Q: What does RPBE ΔSCF on r2SCAN+rVV10 geometries give for a Ru atom (bonded to 6 C, and to 2 Al and 2 Ru of the surface) of intact adsorbed (2,4-dimethylpentadienyl)(ethylcyclopentadienyl)ruthenium on pristine RuAl(110) (coverage 1.00 per nm²) (remark: its lab check passed, but had no case like this; partly dissociated, with a bond stretched by over 18%; less sure for a transition metal in a compound)?
A: The Ru 3d5/2 binding energy shift relative to the substrate peak is 0.86 eV.